formula & space group & case & theory & result \\
\hline
half-Heusler ScAuSn & No. 216 & +1.5% uniaxial strain parallel to [001] & PBE & density 8.631 g/cm^3; ⟨dNN⟩ 2.825 Å; shortest Sn–X distance (X in the first shell) 2.825 Å; longest Sn–neighbour distance in the first coordination sphere 2.825 Å; ⟨ε⊥⟩ -0.502 % \\
BiAs₃Se₂Te₄ & No. 44 & with the lattice vectors of BiP₃Se₂Te₄ & PBEsol & DOS within ~0.2 eV of EF 0.498 states/eV per atom \\